r2SCAN run on Zr4Zn3Al [P4/mmm], (110) surface, 10.8 Å film finished: surface energy = 1.73 J/m²
WC run on La8Si5As [I-4], neutral La vacancy (site 2 of 2), 28-atom cell (remark: doubtful: the average over energy may be far from the value at the Fermi level itself, and can even change the other way) finished: density of states within about 0.4 eV of the Fermi level = 0.688 states/eV per atom
r2SCAN run on (11-20) Hf2ZrTiN4 surface [P3m1], film 6.2 angstroms in thickness finished: surface energy = 2.53 J/m²
PBEsol+SOC run on EuFe4P12 [Im-3], Cr substituting for Fe, 1 in 8 finished: density of states within about 0.4 eV of the Fermi level = 0.606 states/eV per atom, net spin moment of the cell = 15.21 μB, largest spin moment on one atom = 6.321 μB, largest orbital moment on one atom, in size = 0.466 μB
mBEEF run on Cs2InCrI6 [Fm-3m] (remark: not the ground state) finished: largest spin moment on one atom = 3.299 μB
BLYP run on α-BaZrP2O8 [C2/m], neutral O_i defect, 36-atom supercell, referenced to the pure elements (remark: doubtful: it includes the strain energy of another functional's geometry) finished: defect formation energy = 1.95 eV
r2SCAN run on Sr2ZnPAs, slab model of the (100) surface, ca. 14 Å thick, in the ordered crystal's own setting, outermost P sites occupied by N finished: electron affinity = 1.86 eV
PBEsol run on (11-20) HfV3C4 surface [R-3m], film 7.5 angstroms in thickness finished: density of states within about 0.2 eV of the Fermi level = 0.489 states/eV per atom
HSE06 run on HfZrBi [Pnma] finished: calculated band gap = 0.00 eV
HSE06 run on Ag2In3 [P4/mbm], (100) surface, 11.2 Å film (remark: doubtful: it includes the strain energy of another functional's geometry) finished: surface energy = 0.51 J/m²
BEEF-vdW run on (001) ScCuSe2 surface [C2/m], film 11.7 angstroms in thickness finished: calculated band gap = 0.91 eV
LAK run on La2PdRh [Pm] finished: density of states within about 0.4 eV of the Fermi level = 0.577 states/eV per atom